{"formula": "clean Mo(110) surface versus an a-SiO2 surface with 4.1 OH groups per nm²", "case": "initial uptake of MoCl5 after the inhibitor ethanol (100 Pa; a layer with a one-molecule gap in each cell wherever it stays), precursor partial pressure 10 Pa", "xc": "transition-state theory on rev-vdW-DF2//r²SCAN+rVV10 (no better than guessing on published processes)", "remark": "this method missed its lab check on sticking probabilities; first steps on ideal surfaces, not a film's selectivity; one patch of a glass that a learned potential made; the slab has a lower form; this approach missed its lab check on selectivity; uptake on Mo(110) is rough", "log10(R_Mo(110)/R_SiO2) for uptake at 250 °C": 2.0, "log10(R_Mo(110)/R_SiO2) for uptake at 400 °C": 2.5}